SrSbS4 in P-1, +1.5% biaxial strain in the (001) plane by r²SCANh -> calculated minimum vertical band gap 1.871 eV
monoclinic Ga4Ge4Te3S in #6 by HSE12 -> calculated minimum vertical band gap 1.160 eV
rhombohedral Ge3Si3N8 in #146, +3% uniaxial strain along [0001], other dimensions held by HSE -> calculated minimum vertical band gap 4.479 eV, E_strain 13.72 meV per atom, tension-positive uniaxial stress 14.25 GPa
rhombohedral Bi4Se3Te3 in #166 by rev-vdW-DF2 -> calculated minimum vertical band gap 0.211 eV
Sn2Si5C in I-4, +3.6% biaxial strain in the (001) plane by PBE0 (remark: doubtful) -> calculated minimum vertical band gap 1.172 eV
SnGeSSe3 in P3m1 by HSE12s -> calculated minimum vertical band gap 1.094 eV
monoclinic Hg3Zn3Se4Te2 in #8, +0.8% biaxial strain in the (100) plane by HSE -> calculated minimum vertical band gap 0.737 eV, E_strain 0.699 meV per atom, mean in-plane stress σ_∥ (positive = tensile) 0.579 GPa
minium (red lead) by HSE -> calculated minimum vertical band gap 2.150 eV